dried amorphous SiO2 substrate with exposed, strained silicon sites and 1.4 × 10¹⁴ free OH groups per cm², O atom (bonded to C, and to Si of the surface) of intact adsorbed CF3COOH, surface coverage 0.69 nm⁻² | PBEsol ΔSCF on r2SCAN+rVV10 geometries (remark: its lab check passed, but had no case like this; one small patch, and a learned potential made the glass; the surface is metastable, as it has a lower form; at best metastable, as a reacted form is lower) | EB(O 1s) (adsorbate-free surface E_vac = 0, calibrated to one experimental line): 540.43 eV | EB(O 1s) − EB(substrate O 1s): 2.25 eV
TiSi2(001) (Strukturbericht C54, clean surface), surface Si atom (bonded to Si and 3 Ti, and to N of the adsorbate; level with the adsorbate-free surface's top heavy atom; one of 2 alike) beside intact adsorbed NO, surface coverage 0.64 nm⁻² | RPBE ΔSCF on r2SCAN+rVV10 geometries (remark: its lab check passed, but had no case like this; the thin slab distorts; the surface is metastable, as it has a lower form; at best metastable, as a reacted form is lower) | binding energy of the Si 2p3/2 photoemission line (zero at the Fermi level, calibrated using one measured line): 99.75 eV | EB(Si 2p3/2) − EB(substrate Si 2p3/2): 0.67 eV
Y5Al3C4 (P4/mbm), r2SCAN structure | r2SCAN meta-GGA | Sharvin conductance per unit area through the (001) plane: 0.275 ×10¹⁵ S/m² | Sharvin conductance per unit area through the (100) plane: 0.192 ×10¹⁵ S/m² | Sharvin conductance per unit area through the (110) plane: 0.203 ×10¹⁵ S/m² | Sharvin conductance per unit area through the (101) plane: 0.271 ×10¹⁵ S/m² | Sharvin conductance per unit area through the (111) plane: 0.267 ×10¹⁵ S/m²
low-density non-crystalline InGaZnO4 (mass density 4.75 g/cm³), O atom (bonded to 1 In and 2 Zn; 3.53 Å from the defect) at an O vacancy holding one H (charge -1; as H on metal; the missing O was bonded to 2 In and 1 Ga; nearest metals Ga at 1.9 Å, In at 2.0 Å, In at 3.1 Å, Zn at 3.1 Å and In at 3.8 Å) | r2SCAN meta-GGA (remark: not checked against measurements; a learned potential made the glass; it may ionize in a larger cell; metals trap two of the electrons, and in HSE06 such forms are almost never as stable as charge +1; without the cell's charged background, about 0.2 eV higher per unit of positive charge; with the core hole its sign may differ) | initial-state O 1s core-level binding energy shift relative to the O average in the defect-free film: -1.02 eV | O 1s BE shift (initial state only, same atom, defective minus pristine): -0.43 eV
gas-phase reaction RuH2(CO)4 → Ru(CO)4 + H2 | CCSD(T)//PBE0-D3(BJ) (remark: not checked against measurements) | enthalpy of reaction at 298 K: 108.9 kJ mol⁻¹
cadmium telluride (F-43m), 1/2[1-10](111) slip, shuffle set, n = 10×10²⁰ cm⁻³ | r2SCAN meta-GGA (remark: not checked against measurements) | unstable stacking energy, atoms relaxed only perpendicular to the fault plane: 349 mJ/m² | position of the unstable stacking fault as a fraction of the slip vector (normal relaxation only): 0.5 | τ_max (relaxed only along the normal): 2.53 GPa
amorphous HfO2 surface with an OH density of 6.7 nm⁻², tricarbonyl(trimethylenemethane)ruthenium adsorbed on a full inhibitor layer of acetylacetone (enol) (bound by Hacac + OH* → C5H7O2* + H2O; 3.3 per nm²), less one molecule per cell,, cell footprint 1.19 nm² | optB88-vdW//r2SCAN+rVV10 (remark: not checked against measurements; one patch of a glass that a learned potential made) | non-dissociative adsorption energy (negative if bound): -0.66 eV
Zr5Sn3P (P63/mcm), at the r2SCAN equilibrium geometry | HSE06 hybrid DFT | ρ₀λ product along a (constant mean free path approximation): 30.6 ×10⁻¹⁶ Ω m² | ρ₀λ product along c (constant mean free path approximation): 17.9 ×10⁻¹⁶ Ω m² | ρλ (constant λ, from direction-averaged σ): 24.8 ×10⁻¹⁶ Ω m²
amorphous Si3N4 with surface densities of 4.3 NH2 and 4.3 NH per nm², TiCl4 adsorbed on a full inhibitor layer of acetic acid (bound by AcOH + NH2* → C2H3O2* + NH3; 4.3 per nm²), cell footprint 1.16 nm² | transition-state theory on rev-vdW-DF2//r2SCAN+rVV10 (remark: not checked against measurements; one patch of a glass that a learned potential made; the slab has a lower form; with estimated vibrations) | Arrhenius activation energy for molecular desorption (250 °C): 0.81 eV | common logarithm of k_des in s⁻¹ for the molecularly adsorbed species leaving intact at 150 °C: 7.9 | common logarithm of k_des in s⁻¹ for the molecularly adsorbed species leaving intact at 250 °C: 9.8 | common logarithm of k_des in s⁻¹ for the molecularly adsorbed species leaving intact at 350 °C: 11.0
a single Cu adatom on Cu(100) with Au in a quarter of its top layer | r2SCAN+rVV10 (remark: this method missed its lab check on metal adatoms; the added element's arrangement is assumed) | adatom adsorption energy E_ads (gas-phase atom as zero, negative if bound): -3.298 eV
amorphous In-Ga-Zn oxide (In:Ga:Zn = 1:1:4), Zn atom (neighbours O at 1.95, 1.96 and 2.03 Å; H at 1.70 Å; nearest metal Zn at 2.68 Å; 1.7 Å from the defect) at interstitial H (charge -1; as H on metal; nearest metals Zn at 1.7 Å, In at 1.9 Å, Zn at 2.5 Å, In at 2.9 Å and Zn at 3.2 Å) | HSE06 on r2SCAN geometries (remark: such values missed their lab check; a learned potential made the glass; usually not the lowest form at this charge) | nuclear quadrupole coupling constant C_Q of ⁶⁷Zn: 36.7 MHz | quadrupolar asymmetry parameter ηQ: 0.30
4H-SiC (P63mc), interstitial Ti, 4H polytype, charge +1, spin 3/2, about C3v symmetry, nucleus: Si with 4 C at 1.86 to 1.97 Å and 1 Ti at 2.47 Å, 2.47 Å from the atom with the most spin, mean of 3 alike | HSE06 hybrid DFT (remark: the isotropic part lacks core polarization) | isotropic hyperfine interaction with the ²⁹Si nucleus: 9.39 MHz | anisotropic ²⁹Si hyperfine constant b (A∥ = a + 2b): 0.34 MHz
Sr2Pt2Cd (Immm), relaxed using the r2SCAN functional, a the shortest axis and c the longest | LAK + Boltzmann transport with a constant mean free path (remark: the same calculation in r2SCAN missed its lab check; a component's sign depends on the scattering that is assumed) | ordinary low-field Hall coefficient RH for B ∥ a at 295 K (negative for electrons): -0.267 ×10⁻¹⁰ m³/C | ordinary low-field Hall coefficient RH for B ∥ b at 295 K (negative for electrons): -1.62 ×10⁻¹⁰ m³/C | ordinary part of the weak-field Hall coefficient at 295 K for H//c (RH < 0 if electron-like): -0.796 ×10⁻¹⁰ m³/C | orientationally averaged weak-field ordinary Hall coefficient at 295 K: -0.896 ×10⁻¹⁰ m³/C
MoCpN adsorbed on Mo(111) | optB88-vdW//rev-vdW-DF2 (remark: the same calculation in rev-vdW-DF2 missed its lab check) | formation energy relative to Mo(s), CH4(g), NH3(g) and H2(g): 2.95 eV
Si(001)-2×1 with all other surface sites capped by H, band of the antisymmetric C-H stretch of CH3 bonded to Ge (2 modes per cell) at the reacting site after the step SiH3CH3(g) → SiH3* + CH3* (at neighbouring atoms of two dimers in one row (bare Ge and bare Ge)), cell covering 2.4 square nanometres | DFT (PBEsol) (remark: the product may have lower forms) | harmonic vibrational frequency (intensity-weighted average): 3061 cm⁻¹
aqueous [MoCl(OH)(H2O)4]⁺, octahedral, quartet | B3LYP-D4/C-PCM with no outer waters | maximum harmonic vibrational wavenumber: 3806 cm⁻¹
initially bare CoSi2(111), ending in a Si-Co-Si trilayer, after adsorbing 16.4 F per nm², simulation cell with a 1.10 nm² cross-section parallel to the surface | rev-vdW-DF2//r2SCAN+rVV10 (remark: a rebuilt layer, which a real surface needn't reach; r2SCAN+rVV10's magnetism here may be an artefact) | work function: 6.59 eV | work function shift with respect to the unmodified surface: 1.29 eV
the D513 Ni2Al3(11-20) / 7 atomic planes of N-terminated rock-salt TiN(111) / D513 Ni2Al3(11-20) junction, listed from the bottom up, matched at 3:14:3 surface cells, strained by up to 4.1%, each crystal's close-packed rows turned from the last one's by 17° then 17° | r2SCAN meta-GGA (remark: an idealized interface; a lower structure may exist) | layer spacing where TiN meets the upper Ni2Al3 slab: 1.12 angstrom | shortest N–Al interatomic distance at the upper Ni2Al3/TiN interface: 1.90 angstrom | shortest N–Ni interatomic distance at the upper Ni2Al3/TiN interface: 1.89 angstrom | shortest Ti–Al interatomic distance at the upper Ni2Al3/TiN interface: 2.81 angstrom | shortest Ti–Ni interatomic distance at the upper Ni2Al3/TiN interface: 2.72 angstrom
organosilicate glass (SiCOH) with CH2 as a quarter of its bridges (modelled as Si32C16O48H32), reaction Si-O + HCl → Si-Cl + H-O of one molecule with one Si-O bond, at one 1.63 Å bond picked for a low product, with the attacked Si bonded to 3 O and 1 C, and the leaving O to 2 Si at an angle of 148° to the bond, with the molecule beside it, before it reacts | r2SCAN+rVV10 (remark: the glass is a bond-switching model) | Bader effective charge of the Si being attacked: 3.15 e | partial charge (Bader) on the leaving O: -1.65 e | partial charge (Bader) on the molecule's Cl: -0.34 e | Bader charge on the transferred H atom: 0.34 e
NH2 adsorbed on bare Ru(0001), coverage 0.99 per nm², intact | RPBE (remark: the same calculation in r2SCAN+rVV10 missed its lab check) | adsorbate binding energy Eb (more negative = stronger binding): -2.69 eV
gas-phase dissociative electron attachment e⁻ + GaMe2Br → GaMe2⁻ + Br | ωB97M-V//ωB97X-D3(BJ) (remark: not checked against measurements) | thermochemical threshold Eth(0 K): 3.07 eV
one Sb atom on suspended single-layer 1H-MoTe2 with one O substituting for Te on the upper side, binding site reached from above, in-plane periodic sheet, 63 atoms per cell excluding the adatom | HSE06+rVV10 on r2SCAN+rVV10 geometries | top filled electronic level, measured from the vacuum level on the side where the atom sits: -5.38 eV | bottom empty electronic level, measured from the vacuum level on the side where the atom sits: -3.92 eV
amorphous In-Zn oxide (In:Zn = 1:3), Zn atom (bonded to 4 O at 1.93 to 2.06 Å), defect-free, quenched sample 2 | r2SCAN meta-GGA (remark: such values missed their lab check; a learned potential made the glass) | nuclear quadrupole coupling constant C_Q of ⁶⁷Zn: 12.7 MHz | quadrupolar asymmetry parameter ηQ: 0.73
AlN(10-10), with one NH2 on each top Al and one H on each top N, reaction N-H* + N-AlMe2* → (N)2AlMe* + CH4 (later ligand exchange; following N-H* + AlMe3 → N-AlMe2* + CH4; the grafted Al is bonded to one N and one NH2 of the surface), 0.93 nm² cell | r2SCAN+rVV10 | ΔZPE‡: -0.13 eV | ΔE_ZPE of the reaction, with the products at infinite separation: -0.10 eV
polar Pca2₁ ZrO2 containing Ni on 6.25% of cation sites together with compensating O-site vacancies on 3.12% of O sites, 0 GPa, one Zr30Ni2O62 quasirandom supercell, spatially uniform +P to −P switching, tetragonal pathway | r2SCAN+rVV10 (remark: this method missed its lab check; real films switch at far lower fields) | intrinsic coercive field for forward switching, from the steepest slope of the energy path: 6.6 MV/cm | intrinsic Ec from the steepest slope of the path (backward): 6.2 MV/cm
the Al adatom on La-terminated C15 Al2La(331), ideal cut, lowest-energy termination | r2SCAN + transition-state theory with r2SCAN vibrations (remark: this method missed its lab check on pure metals' adatoms; a lower path may exist; uses lower magnetic states in which it wasn't relaxed; this ideal face wouldn't be stable in equilibrium) | log10 of the single-defect diffusivity transverse to [-110] in cm² s⁻¹ at 300 °C: -18.3
the gas-phase dissociative ionization e⁻ + SiH3(dmp) → SiH3⁺ + dmp + 2 e⁻, dmp: 3-dimethylaminopropyl | B2GP-PLYP-D3(BJ)//ωB97X-D3(BJ) (remark: not checked against measurements) | thermochemical threshold Eth(0 K): 11.62 eV
PtAl (P213), Pt vacancy | RPBE (remark: the same calculation in r2SCAN missed its lab check on diffusion in compounds) | migration barrier Em: 2.09 eV | sum of defect formation energy and migration barrier, stoichiometric crystal at 300 °C: 3.50 eV
conversion of aqueous [In(H2PO4)(H2O)5]²⁺ to [In(H2PO4)2(H2O)4]⁺ by uptake of H2PO4⁻ and loss of H2O, ligand, in any protonation state: phosphate | ωB97M-V/SMD//B3LYP-D4 with 12 explicit outer waters (remark: this method missed its lab check; the method's mean absolute error on like measurements is 1.8 log units) | log K for binding at 25 °C: 1.6 | ΔrG° at 25 °C: -9.0 kJ mol⁻¹
amorphous multicomponent oxide with In, Ga and Zn cations in a mole ratio of 3:1:2, In atom (bonded to 5 O; 3.32 Å from the defect) at an O vacancy holding two H (charge 0; as two H on metals; the missing O was bonded to 2 In and 1 Ga; nearest metals In at 1.8 Å, Ga at 2.1 Å, In at 2.4 Å, Ga at 3.1 Å and Zn at 3.4 Å) | r2SCAN meta-GGA (remark: such values missed their lab check, which had only other elements; a learned potential made the glass; includes a lasting rearrangement of the glass) | indium-115 quadrupolar coupling C_Q: -121 MHz | quadrupolar asymmetry parameter ηQ: 0.52
polar orthorhombic (Pca21) HfO2 with Ti on 6.25% of the cation sites, clamped to the polar phase's (001) plane at +3% biaxial strain, in its own lowest orientation, one quasi-random Hf30Ti2O64 cell | HSE06 on r2SCAN+rVV10 geometries (remark: not checked against measurements) | excess energy over the monoclinic thin film: 96.5 meV per formula unit
zinc (P63/mmc), I2-type BSF on (0001) | r2SCAN meta-GGA (remark: not checked against measurements) | fault energy per unit area: 125 mJ/m² | unrelaxed fault energy: 144 mJ/m²